α-Al2O3, Rh at the Al position (RhAl), charge +2, spin 1, about C1 symmetry, nucleus: Al with 6 O at 1.81 to 2.03 Å, 2.88 Å from the atom with the most spin by PBEsol on HSE06 geometries (remark: the isotropic part lacks core polarization) → a_iso(²⁷Al) 6.15 MHz, ²⁷Al anisotropic hyperfine constant b (A∥ = a + 2b) 1.13 MHz
AlN, Ir at the Al position (IrAl), charge -2, spin 1, about C3v symmetry, nucleus: Al with 4 N at 1.82 to 1.91 Å, 3.48 Å from the atom with the most spin, mean of 3 alike by DD-PBE0 on HSE06 geometries (remark: the isotropic part lacks core polarization) → a_iso(²⁷Al) -2.53 MHz, ²⁷Al anisotropic hyperfine constant b (A∥ = a + 2b) 0.32 MHz